Calculated properties

Q: What does HISS give for interstitial Cu near the interface of SiO2 on Si3N4 (0.5 Å into the amorphous SiO2 from interface 2, bonded to 2 N + 2 O at charge +2, bonded to 1 N + 1 O + 2 Si at charge -1) (remark: one site in one model; a metastable level in HSE06; not converged with the cell's size; the same calculation in HSE06 missed its lab check)?
A: The (0/-1) charge transition level above the VBM of amorphous Si3N4 is 3.31 eV.